structurally distorted (100)-oriented cubic TaN with a bare surface, surface Ta atom (bonded to 5 N, and to Cl of the adsorbate; 0.6 Å below the adsorbate-free surface's top heavy atom) beside reacted ClF3 (split into Cl (on Ta) and 3 × F (on Ta)), at a coverage of 0.65/nm² by r2SCAN on r2SCAN+rVV10 geometries (remark: the thin slab distorts; the surface is metastable, as it has a lower form; other products may be lower) -> initial-state Bader charge of Ta (no core hole) 2.09 e, q_Bader(Ta) with the core hole (hole charge included) 1.58 e
amorphous Al2O3 surface with an F coverage of 7.2 nm⁻², reaction Al* + F* + HBr(g) → AlBr* + HF(g) at a top Al atom (originally bonded to 2 O and 2 F), 1.11 nm² surface cell by ωB97M-V//r2SCAN+rVV10 (remark: not checked against measurements; one patch of a glass that a learned potential made; the surface is metastable, as it has a lower form) -> energy of reaction for ligand uptake 0.21 eV
interstitial H near the interface of amorphous Al2O3 on amorphous In3GaZn2O8, 5.8 Å into the amorphous Al2O3 from interface 1, bonded to 1 O at charge +1, bonded to 2 Al at charge -1 by DFT (r2SCAN) (remark: one site in one model; a metastable level in HSE06; its depth differs with its charge; the same calculation in HSE06 missed its lab check) -> 0/-1 trap level above the valence band edge of amorphous In3GaZn2O8 1.11 eV
reaction Ti(N(CH3)2)3Cp(g) + 2 SiH2I2(g) → TiSi2(s) + CpH(g) + 3 CH3NCH2(g) + H2(g) + 4 HI(g) by ωB97M-V with measured sublimation enthalpies and rev-vdW-DF2's formation energy of the solid (remark: this method missed its lab check) -> reaction enthalpy ΔH at T = 298 K 5.36 eV
ordered Hf0.5Zr0.5O2 (#7), V_Zr, total magnetic moment 0 μB for q = 0 and 1 μB for q = -1 by hybrid DFT (HSE06) (remark: the same atoms are lower as another defect; a lower electronic state was found; one vibration describes it poorly; the host also self-traps holes; from an extrapolated curve; such barriers missed their lab check, and real ones can be far lower) -> Eb (Marcus), hole capture, q = -1 0.26 eV
a-SiO2 functionalized with OH at 4.1 groups/nm², C atom (in C3H9HfNO; bonded to 3 H and C) of the adsorbed product of the step (O)2Hf(NEtMe)2* + H2O → (O)2Hf(NEtMe)(OH)* + HNEtMe (earlier: Hf(NEtMe)4 binds at O-H and loses NEtMe as HNEtMe, then the grafted group loses NEtMe as HNEtMe to another O-H), at a coverage of 0.69/nm² by r2SCAN ΔSCF on r2SCAN+rVV10 geometries (remark: its lab check passed, but had no case like this; one small patch, and a learned potential made the glass; the surface is metastable, as it has a lower form; the product may have lower forms) -> carbon 1s ionisation energy referred to the adsorbate-free surface's vacuum level after calibration against a single measured line 289.98 eV
amorphous oxide of In and Ga in the atomic ratio 2:1, In atom (bonded to 5 O; 2.87 Å from the defect) at interstitial H (charge -1; as H on metal; nearest metals Ga at 1.8 Å, In at 1.8 Å, In at 2.9 Å, Ga at 3.0 Å and Ga at 3.3 Å) by DFT (r2SCAN) (remark: such values missed their lab check, which had only other elements; a learned potential made the glass; usually not the lowest form at this charge) -> nuclear quadrupole interaction constant C_Q(¹¹⁵In) 273 MHz, asymmetry parameter η of the electric field gradient tensor 0.30
Ir(111), with a quarter layer of O in fcc hollows (2×2), F atom (bonded to C; one of 6 alike) of intact adsorbed hexafluoroacetylacetone (enol), coverage 0.98 per nm² by r2SCAN ΔSCF on r2SCAN+rVV10 geometries (remark: its lab check passed, but had no case like this; a bond of the surface opens) -> F 1s binding energy (referenced to the Fermi level, calibrated to one measured line) 686.83 eV
removal of one fluorine atom from an isolated RuFCl molecule to leave RuCl by PBE0-D3(BJ)//ωB97X-D3(BJ) (remark: not checked against measurements) -> bond dissociation energy D_0 4.81 eV
In-doped wurtzite AlN with In on 4.17% of cation sites, σ = 0, Al46In2N48 SQS (one configuration), homogeneous P reversal, wurtzite → h-BN-like → inverted wurtzite by HSE06 on r2SCAN+rVV10 geometries -> calculated bandgap energy (at the transition state) 4.33 eV
free sheet of graphene, one impact of a neutral 35 eV Ar atom, incident along the normal, on a line that passes 1.10 Å from C at the top and 1.11 Å from C at the top, slab at 0 K by r2SCAN molecular dynamics (remark: not checked against measurements; one trajectory, not a mean) -> final translational energy E_f of scattered Ar 1.53 eV, retained energy fraction of reflected Ar 4.4 %, angle of emergence of the backscattered Ar from the normal 20 degrees, angle through which the reflected Ar projectile is deflected from its original direction 160 degrees
bare W(110), inhibitor layer of butanoic acid (bound by nPrCOOH → C4H7O* + O* + ½ H2), 1.48 nm² cell by r2SCAN+rVV10 (remark: this method missed its lab check on layers' densities and losses; the first product reacted further) -> differential reaction energy per molecule between coverages of 0 and 0.7 nm⁻² -4.24 eV, differential reaction energy per molecule between coverages of 0.7 and 1.3 nm⁻² -4.39 eV, differential reaction energy per molecule between coverages of 1.3 and 2 nm⁻² -4.47 eV, differential reaction energy per molecule between coverages of 2 and 2.7 nm⁻² -3.83 eV, differential reaction energy per molecule between coverages of 2.7 and 3.4 nm⁻² -2.81 eV, differential reaction energy per molecule between coverages of 3.4 and 4 nm⁻² -2.73 eV
amorphous multicomponent oxide with In, Ga and Zn cations in a mole ratio of 2:1:2, Zn atom (bonded to 4 O; 2.72 Å from the defect) at interstitial H (charge -1; as a hydroxyl; nearest metals Zn at 2.4 Å, In at 2.5 Å, Zn at 2.7 Å, Zn at 2.7 Å and In at 2.9 Å) by DFT (r2SCAN) (remark: such values missed their lab check; a learned potential made the glass; metals trap two of the electrons, and in HSE06 such forms are almost never as stable as charge +1; includes a lasting rearrangement of the glass) -> ⁶⁷Zn quadrupole coupling constant (C_Q) 13.5 MHz, asymmetry parameter η of the electric field gradient tensor 0.31
Si(111)-Cl surface, reaction SiCl2(g) + Cl* → SiCl3* (insertion in a surface bond) at a surface Si atom, 1.15 nm² surface cell by r2SCAN+rVV10 -> Si–Si distance for the bond formed in the reaction, in the product 2.48 angstrom, length of the newly formed Si-Cl bond in the product 2.03 angstrom
amorphous Si3N4 surface with 4.3 NH2 nm⁻² and 4.3 NH nm⁻², reaction HCOOH → O2CH* + H* (by O-H scission, opening one of the surface's Si-N bonds), surface cell area 1.16 nm², p = 10 Pa by transition-state theory on optB88-vdW//r2SCAN+rVV10 (remark: r2SCAN+rVV10 missed its lab check on sticking probabilities; its edge-sharing tetrahedra may be unusually reactive; one patch of a glass that a learned potential made; the saddle may be that of another motion; the slab has a lower form; with estimated vibrations) -> log10 of the rate constant from the adsorbed state in s⁻¹ at 250 °C 9.6
Cu (Fm-3m), Zr migration by the vacancy mechanism, path: the lowest for long-range travel, on Cu's site, paired with a vacancy of Cu by DFT (PBEsol) (remark: this method missed its lab check) -> energy barrier to migration with the cell volume changed hydrostatically by -1.5% 0.903 eV, energy barrier to migration with the cell volume changed hydrostatically by +1.5% 0.827 eV, activation energy for migration in the most favorable orientation, (111) biaxial strain of -2% 0.963 eV, activation energy for migration in the most favorable orientation, (111) biaxial strain of +2% 0.846 eV, minimum hopping barrier among orientations at ε = -1% under uniaxial stress σ ∥ [100] 0.831 eV, minimum hopping barrier among orientations at ε = +1% under uniaxial stress σ ∥ [100] 0.835 eV
the gas-phase dissociative electron attachment e⁻ + InCl2Br → InClBr + Cl⁻ by ωB97M-V//ωB97X-D3(BJ) (remark: not checked against measurements) -> minimum energy thermochemically required for the reaction at 0 K 0.09 eV
1.5×10²¹ cm⁻³ B-doped Si3Ge (P-4m2 host, Ge-site dopant fraction 12.5%), non-SOC calculation, ordered alloy host at its undoped r2SCAN lattice constants, periodic neutral impurity array by TASK on r2SCAN geometries (remark: the same calculation in HSE06 missed its lab check) -> rigid-band optical mass of the undoped host at the same hole density 0.344 m0, unscreened plasma energy of the undoped host in the rigid-band approximation at the same hole concentration 2.46 eV
amorphous multicomponent oxide with In, Ga and Zn cations in a mole ratio of 4:1:1, O atom (bonded to 3 In and 1 Ga; 3.19 Å from the defect) at interstitial H (charge -1; as H on metal; nearest metals In at 1.7 Å, In at 2.1 Å, In at 3.1 Å, Ga at 3.2 Å and Ga at 3.4 Å) by DFT (r2SCAN) (remark: not checked against measurements; a learned potential made the glass; usually not the lowest form at this charge; without the cell's charged background, about 0.2 eV higher per unit of positive charge; with the core hole its sign may differ) -> initial-state O 1s core-level binding energy shift relative to the O average in the defect-free film 0.14 eV, ΔEB(O 1s, initial state) with respect to the same site in the defect-free cell 0.09 eV
Si0.5Ge0.5(100)-(2×1), with one Cl on each dimer atom, etch step (*Ge)2(*SiCl)GeCl + Cl2(g) → (*Ge)2GeCl2 + *SiCl2 (Cl2 breaking the Ge-Si dimer bond), at the Ge that starts bonded to Cl at 2.16, Ge at 2.44, Ge at 2.45 and Si at 2.47 Å, whose 2.47 Å bond breaks, 1.22 nm² cell by HSE06-D3(BJ)//r2SCAN+rVV10 with a ωB97M-V cluster correction (remark: not checked against measurements; one random arrangement of the alloy) -> binding energy of the reactant to the surface (negative if bound) -0.19 eV, energy of the product state with respect to the non-interacting reactants -1.76 eV
reaction AlH(acac)* → Al(acac)* + H* on Al-terminated RuAl(100), acac: acetylacetonate by harmonic transition-state theory on optB88-vdW//rev-vdW-DF2 (remark: the same calculation in rev-vdW-DF2 missed its lab check on barriers) -> lg(k_fwd/s⁻¹) at 200 °C 1.9, lg(k_fwd/s⁻¹) at 300 °C 4.0, lg(k_fwd/s⁻¹) at 400 °C 5.5, 300 °C reverse rate constant per site at unit coverages, log10(k/s⁻¹) 8.3
non-polar orthorhombic ZrO2 (space group Pbcn) co-doped with 6.25 cat.% Sc and 6.25 cat.% Ta, cell and ions relaxed to zero stress, single Zr28Sc2Ta2O64 SQS cell by DFT (PBEsol) (remark: not checked against measurements) -> relative energy (polar Pca2_1 phase = 0) 88.9 meV per formula unit
elementary step NbBr2* + * → NbBr* + Br* on NbSi2(10-12) with Si termination by rev-vdW-DF2 (remark: this method puts whole depositions too far uphill; the surface itself rearranges) -> reaction energy with each species adsorbed separately -0.02 eV
the reaction TiCpN* → Ti(Cp)* + N* on N/Ti-terminated TiN(100) by harmonic transition-state theory on r2SCAN+rVV10//rev-vdW-DF2 (remark: the same calculation in rev-vdW-DF2 missed its lab check on barriers) -> lg(k_fwd/s⁻¹) at 200 °C -18.7, lg(k_fwd/s⁻¹) at 300 °C -13.0, lg(k_fwd/s⁻¹) at 400 °C -9.0, 300 °C reverse rate constant per site at unit coverages, log10(k/s⁻¹) 11.7